{"compound": "HoTaO3", "space_group": "#46", "system": "temperature: 300", "method": "Boltzmann equation in PET-OMat, on a structure that the potential relaxed and DFT didn't", "mean lattice thermal conductivity κL at room temperature (BTE, machine learning potential) [W/(m·K)]": 16.11, "κL along the highest-κL direction (BTE, MLIP, 300 K) [W/(m·K)]": 23.28, "MLIP-BTE phonon thermal conductivity at room temperature, minimised over all directions [W/(m·K)]": 5.27, "lattice thermal conductivity anisotropy ratio κ_max/κ_min at room temperature (BTE, machine-learned potential)": 4.42, "average lattice thermal conductivity without isotope scattering at room temperature from the Boltzmann transport equation with a machine-learned interatomic potential [W/(m·K)]": 16.13, "average phonon linewidth-to-frequency ratio at room temperature from the Boltzmann transport equation with a machine-learned interatomic potential [%]": 0.90}
{"compound": "Rb2Na2InAl3Bi4Sb12", "space_group": "Pm", "system": "temperature: 300", "method": "Boltzmann equation in PET-MAD, on a structure that the potential relaxed and DFT didn't", "mean lattice thermal conductivity κL at room temperature (BTE, machine learning potential) [W/(m·K)]": 0.46, "κL along the highest-κL direction (BTE, MLIP, 300 K) [W/(m·K)]": 0.92, "MLIP-BTE phonon thermal conductivity at room temperature, minimised over all directions [W/(m·K)]": 0.24, "lattice thermal conductivity anisotropy ratio κ_max/κ_min at room temperature (BTE, machine-learned potential)": 3.88, "average lattice thermal conductivity without isotope scattering at room temperature from the Boltzmann transport equation with a machine-learned interatomic potential [W/(m·K)]": 0.47, "average phonon linewidth-to-frequency ratio at room temperature from the Boltzmann transport equation with a machine-learned interatomic potential [%]": 6.94}